K₂Se₅ (potassium pentaselenide) [Cmcm]
functional: r²SCAN+rVV10
computed Kane energy at the minimum direct band gap: 0.00 eV

SmTiN₂ [Pmmn]
functional: DFT-r2SCAN
ΔE_f: -1.75 eV/atom

β-gallium oxide
functional: Boltzmann equation in the hybrid HSE06
wave-like tunneling fraction of κ_L at 300 K from the Boltzmann transport equation with HSE06: 2.00 %
lattice thermal conductivity anisotropy ratio κ_max/κ_min at 300 K (BTE, HSE06): 1.65
smallest principal value of the lattice thermal conductivity tensor at 300 K (HSE06): 12.6 W m⁻¹ K⁻¹
mode-averaged relative phonon linewidth ⟨Γ/ω⟩ (HSE06 + BTE, 300 K): 1.42 %
direction-averaged lattice thermal conductivity κ_lat at 300 K from the HSE06 phonon BTE: 16.45 W m⁻¹ K⁻¹
experimental value: thermal conductivity 21 W/(m K) (β)

α-germanium nitride
functional: Boltzmann equation in r²SCAN
relative coherence contribution to the lattice thermal conductivity at 300 K (BTE, r2SCAN): 0.87 %
ratio of maximum to minimum directional lattice thermal conductivity at 300 K from the Boltzmann transport equation with the r2SCAN functional: 1.53
κ_lat along the lowest-conductivity axis (T = 300 K, r²SCAN): 38.6 W m⁻¹ K⁻¹
average phonon broadening relative to mode frequency at 300 K from the BTE with the r2SCAN functional: 0.21 %
average κ_L at 300 K (BTE, r2SCAN): 45.49 W m⁻¹ K⁻¹